DFT results

PBEsol+SOC run on DyMn2Ge2 (I4/mmm), (100) surface, 3.9 Å film finished: density of states within about 0.2 eV of the Fermi energy = 1.765 states/eV per atom, largest single-site spin moment (m_max) = 4.448 μB, largest magnitude of the atomic orbital moment μL = 2.919 μB